DFT (r2SCAN) predicts that MnNi4Pt (Amm2) has a magnetic moment of 1.15 Bohr magnetons per atom.

DFT (r2SCAN) gives HgZn2WN4 (Pmn2_1) a magnetic moment of 0.00 Bohr magnetons per atom.